Computed values

When tetragonal Pt6FeNb [P4/mmm] is calculated with r2SCAN, the Drude plasma frequency is 2.41 eV, the root-mean-square Fermi velocity is 2.68 ×10⁵ m/s, the ρ0 × λ is 25.6 ×10⁻¹⁶ Ω m², the minimum plasma energy ħω_p is 2.31 eV, the largest principal plasma frequency is 2.61 eV and the ρλ product along the best axis is 21.3 ×10⁻¹⁶ Ω m².
When tetragonal CaSi3 [I4/mmm] is calculated with r2SCAN, the Drude plasma frequency is 4.56 eV, the root-mean-square Fermi velocity is 7.32 ×10⁵ m/s, the ρ0 × λ is 18.3 ×10⁻¹⁶ Ω m², the minimum plasma energy ħω_p is 2.91 eV, the largest principal plasma frequency is 5.19 eV and the ρλ product along the best axis is 14.3 ×10⁻¹⁶ Ω m².
When LuNi4B [P6/mmm] is calculated with r2SCAN, the Drude plasma frequency is 3.76 eV, the root-mean-square Fermi velocity is 4.14 ×10⁵ m/s, the ρ0 × λ is 15.1 ×10⁻¹⁶ Ω m², the minimum plasma energy ħω_p is 2.96 eV, the largest principal plasma frequency is 5.00 eV and the ρλ product along the best axis is 8.97 ×10⁻¹⁶ Ω m².
When V3Co20B6 [Fm-3m] is calculated with r2SCAN, the Drude plasma frequency is 2.21 eV, the root-mean-square Fermi velocity is 1.48 ×10⁵ m/s, the ρ0 × λ is 18.8 ×10⁻¹⁶ Ω m² and the spin polarization of the current is 50 %.